Simulation summary

CsHI (space group Immm, #71) by r2SCAN shifted to the HSE06 gap + SOC -> refractive index n$_{a}$ at 589 nm 1.70, refractive index along the b axis at 589 nm 1.72, refractive index at 589 nm for light polarized along c 1.68
ferric fluoride (FeF$_{3}$) (space group C2/m, #12) by r2SCAN+U+rVV10 shifted to the HSE06 gap -> refractive index n for 589 nm light polarised normal to (001) 1.52, refractive index n$_{a}$ at 589 nm 1.60, refractive index along the b axis at 589 nm 1.60; vs lab value: FeF3 (R-3c): refractive index = 1.541 (at 589 nm, in the basal plane)
NaAsTeO$_{6}$ (space group P-31c, #163) by r2SCAN shifted to the HSE06 gap -> n$_{o}$(589 nm) 1.85, refractive index at 589 nm for light polarized along c 1.74
C$_{15}$H$_{17}$NO$_{2}$ (space group P-1, #2) by r2SCAN+rVV10 shifted to the HSE06 gap -> refractive index (589 nm, 46° from c) 1.70, n (λ = 589 nm, E at 29° to a) 1.77, n (λ = 589 nm, E at 35° to b) 1.98
CsGaSe3 (space group P21/c) by r2SCAN+rVV10 shifted to the HSE06 gap -> n (λ = 589 nm, E at 13° to a) 2.23, refractive index along the b axis at 589 nm 2.33, refractive index (589 nm, 29° from c) 2.48
C$_{12}$H$_{10}$MgO$_{5}$S (space group C2/c, #15) by r2SCAN+rVV10 shifted to the HSE06 gap -> refractive index along the b axis at 589 nm 1.71, refractive index (589 nm, 11° from c) 1.76, n (λ = 589 nm, E at 35° to a) 1.90
YMo$_{2}$SbO$_{9}$ (space group C2/c, #15) by r2SCAN shifted to the HSE06 gap -> refractive index (589 nm, 59° from c) 2.08, refractive index along the b axis at 589 nm 2.09, n (λ = 589 nm, E at 26° to a) 2.12
C17H15ClO5 (space group P-1) by r2SCAN+rVV10 shifted to the HSE06 gap -> n (λ = 589 nm, E at 41° to b) 1.65, refractive index n$_{a}$ at 589 nm 1.76, refractive index (589 nm, 40° from c) 2.09
ScTaIr2Sb2 (space group Pmn21) by r2SCAN shifted to the HSE06 gap -> refractive index n$_{a}$ at 589 nm 4.44, refractive index along the b axis at 589 nm 4.45, refractive index at 589 nm for light polarized along c 4.45
Tl$_{3}$BiPu$_{2}$Se$_{6}$ (space group C2/m, #12) by r2SCAN+rVV10 shifted to the HSE06 gap -> refractive index (589 nm, 31° from c) 3.42, refractive index along the b axis at 589 nm 3.51, n (λ = 589 nm, E at 13° to a) 3.60
AgInSiS$_{4}$ (space group I-4, #82) by r2SCAN shifted to the HSE06 gap -> n$_{o}$(589 nm) 2.45, refractive index at 589 nm for light polarized along c 2.40
ScCm(BO$_{3}$)$_{2}$ (space group R-3, #148) by r2SCAN shifted to the HSE06 gap -> n$_{o}$(589 nm) 1.87, refractive index at 589 nm for light polarized along c 1.81
BiSbTe$_{3}$ (space group P2$_{1}$/m, #11) by r2SCAN shifted to the HSE06 gap + SOC -> refractive index along the b axis at 589 nm 4.84, refractive index (589 nm, 36° from c) 4.98, n (λ = 589 nm, E at 25° to a) 5.33
PbSnCl$_{4}$ (space group P2$_{1}$/c, #14) by r2SCAN+rVV10 shifted to the HSE06 gap -> n (λ = 589 nm, E at 37° to a) 2.26, refractive index along the b axis at 589 nm 2.27, refractive index (589 nm, 37° from c) 2.27
YbCrO3 (space group Pnma) by r2SCAN+U shifted to the HSE06 gap -> refractive index n$_{a}$ at 589 nm 2.33, refractive index along the b axis at 589 nm 2.23, refractive index at 589 nm for light polarized along c 2.13
Ac$_{2}$AuIrO$_{8}$ (space group P-1, #2) by r2SCAN shifted to the HSE06 gap -> n (λ = 589 nm, E at 27° to a) 2.24, refractive index (589 nm, 29° from c) 2.92, n (λ = 589 nm, E at 25° to b) 3.73